G-phase MnAl12, Tl at the Al position, doped with 4.17% thallium | vdW-DF-cx | DOS within ~0.4 eV of E_F: 0.319 states/eV per atom
Heusler FeCo2Ga, Sn at the Co position, 1 out of 16 | r2SCAN+rVV10 | DOS within ~0.4 eV of E_F: 0.336 states/eV per atom | spin polarization P close to the Fermi level: -4.86 % | net spin magnetisation per cell: 43.39 μB | largest atomic spin magnetic moment: 3.055 μB
La2CuO4 (space group Cmce), Ga substituting for Cu, 1 in 4 | DFT-HSE06 | DOS within ~0.4 eV of E_F: 0.040 states/eV per atom
TaSiTe (space group P4/nmm), Se at the Te position, 1 out of 8 | N12 | DOS within ~0.4 eV of E_F: 0.442 states/eV per atom